{"compound": "cubic Sc₂O₃", "space_group": "Ia3̄", "system": "P replacing O", "method": "DD-RSH-CAM", "distance from the P atom to its nearest neighbour, O (charge +7) [Å]": 1.51, "displacement of the P atom from the lattice site (charge +7) [Å]": 2.19}
{"compound": "zircon-type HfSiO₄", "system": "P replacing O", "method": "DD-RSH-CAM", "distance from the P atom to its nearest neighbour, O (charge +7) [Å]": 1.48, "displacement of the P atom from the lattice site (charge +7) [Å]": 1.45}